At the DFT (PBE) level, Sr2HfRuO6 (P4/mcc) ((001) in-plane biaxial strain of -1.2%) shows a length of lattice vector a of 5.615 Å, a unit-cell parameter c of 8.219 Å, a calculated density of 7.059 g/cm^3, an average nearest-neighbor distance ⟨dNN⟩ of 2.133 Å, a d_min(Ru–first shell) of 1.988 Å and a longest Ru bond length in the first coordination shell of 2.055 Å. According to r2SCAN meta-GGA, Mn3SnN (R-3m) (+0.8% biaxial strain in the (0001) plane) has a total magnetic moment per atom of 0.00 μB/atom. Experiment gives unstrained Mn3SnN (perovskite, Pm-3m) a saturation moment per atom of 0.396 μB (ferromagnetic, per Mn atom). At the MACE-MPA-0 (machine-learned potential) level, TaZnB4 (Pmmm) (on the lattice of TaAlB4) shows a K0 of 261 GPa. According to GFN1-xTB (tight binding), a 2D form of ZrPtS2Se2 (in-plane εxx = εyy = -0.75%) (remark: doubtful: the cells may differ in a second way, such as a distortion that only some of them made, so their differences needn't come from the stated change) has a direction-averaged hole mass mh (harmonic mean) of 0.768 m₀, a strain energy of 9.515 meV/atom and an average in-plane stress σ2D (+ tensile, − compressive) of -0.511 N/m. At the DFT (PBEsol) level, SrPbTi2O6 (I-42m) ((001) in-plane biaxial strain of +0.5%) shows a strain perpendicular to the (001) plane of -0.387 %. At the LAK level, AsTaO4 (Cmmm) shows a calculated smallest direct gap of 1.330 eV. At the r2SCAN+rVV10 level, Tl4TiSnF12 (P-3m1) shows an enthalpy of formation of -2.76 eV atom⁻¹. According to MACE-MPA-0 (machine-learned potential), InGa5Sc2N8 (P-42m) has a K0 of 128 GPa. According to PBE+D4, In2O3 (Fdd2) has an electron effective mass m* of 0.15 m₀. Experimentally, In2O3 (Ia-3) has an electron mass of 0.3 m_e (crystalline). At the DFT (PBEsol) level, LaYAl2O6 (I-42m) (-3.6% biaxial strain in the (001) plane, other dimensions held) shows a strain energy of 43.83 meV/atom and a ⟨σ∥⟩ (tension positive) of -20.33 GPa. At the r2SCAN meta-GGA level, BaSrHf2O6 (Imm2) (at 10 GPa) (remark: without LO-TO splitting) shows a maximum zone-center phonon frequency (no LO-TO splitting) of 871 cm^-1. At the DFT (PBEsol) level, a sheet of Ga2SbAsSe3Te3 shows an average nearest-neighbor distance ⟨dNN⟩ of 2.544 Å, a height difference Δz between the highest and lowest atoms of 7.021 Å, a length of lattice vector a of 4.039 Å, a cell parameter along the b axis of 6.872 Å and a mean distance between the gallium site and the 6 closest atoms of 3.020 Å. According to DFT (PBEsol), ordered Hf0.5Zr0.5O2 (Cmmm) has an energy per atom referenced to the Pmmn structure of 34.43 meV/atom. According to r2SCAN meta-GGA, Ba2ZrHfO6 (P4/mmm) has a calculated bandgap energy of 3.85 eV. At the PET-OMat-S (machine-learned potential) level, ScCo6InN2 (P4/mmm) shows a K0 of 172 GPa. At the DFT (PBEsol) level, CuPt (P-6m2) shows a density of states within about 0.2 eV of the Fermi energy of 0.411 states/eV per atom, an average band velocity magnitude at EF of 7.511 10⁵ m/s, a directionally averaged bare plasma frequency of 6.963 eV, an unscreened plasma energy in the basal plane of 7.717 eV, an unscreened plasma frequency along c of 5.131 eV and a (ρλ)_avg over directions of 8.043 10⁻¹⁶ Ω m².